## amorphous oxide with a metal composition of In:Ga:Zn = 2:1:1, O atom (bonded to 3 In; 3.59 Å from the defect) at two interstitial H from a split H2 (charge 0; as one H on metal and a hydroxyl; the metals nearest to either H are In at 1.7 Å, Zn at 2.5 Å, Ga at 2.6 Å, In at 2.6 Å and Ga at 3.0 Å)
r2SCAN meta-GGA results
remark: such values missed their lab check; a learned potential made the glass; the structure isn't a minimum in HSE06
quadrupole coupling C_Q of ¹⁷O: 4.68 MHz
field-gradient asymmetry η: 0.19

## product complex of the gas-phase ligand exchange In(CH3)3 + Al(N(CH3)2)3 → In(N(CH3)2)(CH3)2 + Al(N(CH3)2)2(CH3), in the singlet electronic state
ωB97X-D3(BJ) results
In-C distance (bond that the reaction breaks): 4.58 Å
In-C Mayer bond order (bond that the reaction breaks): 0.00
Al-N distance (bond that the reaction breaks): 1.95 Å
Al-N Mayer bond order (bond that the reaction breaks): 0.71
In-N distance (bond that the reaction forms): 2.23 Å
In-N Mayer bond order (bond that the reaction forms): 0.37

## short-circuited Pt(111)/Hf$_{0.5}$Zr$_{0.5}$O$_2$(111)/Pt(111) capacitor with the film in the ferroelectric Pca2_1 phase, 6 cation planes thick, ordered alloy, fcc Pt strained to fit the film, abrupt single-domain model, polarization counted from cubic fluorite, with 1/2 O removed and 1/2 N added for each outermost cation at its top interface
r2SCAN+rVV10 results
remark: not checked against measurements; an electrode reconstructed; such voltages were far off in lab checks, mostly with the wrong sign
built-in voltage (top electron barrier minus bottom, at zero displacement field): -0.22 V

## amorphous Ga-Zn oxide (Ga:Zn = 2:1), Zn atom (bonded to 4 O; 3.37 Å from the defect) at an O vacancy with two H 3.4 and 5.8 Å away (charge +2; as one H on metal and a hydroxyl; the missing O was bonded to 2 Ga and 1 Zn; the metals nearest to the vacant site are Ga at 1.7 Å, Ga at 2.0 Å, Zn at 2.2 Å, Ga at 3.3 Å and Zn at 3.4 Å)
r2SCAN meta-GGA results
remark: such values missed their lab check; a learned potential made the glass; includes a lasting rearrangement of the glass
quadrupole coupling C_Q of ⁶⁷Zn: -24.3 MHz
field-gradient asymmetry η: 0.41